SrSn2Sb2As4 (space group P-3m1), start: HSE06 by G0W0@HSE06 with spin-orbit coupling → G₀W₀ margin of the topological class 0.66 eV, E_inv (G0W0, negative for inverted bands) -0.66 eV, lasting inversion energy from one-shot GW -0.66 eV
Sb₄Si₂Te₃ (space group P3̄m1), start: HSE06 by G0W0@HSE06 with spin-orbit coupling → G₀W₀ margin of the topological class 0.20 eV, E_inv (G0W0, negative for inverted bands) 0.20 eV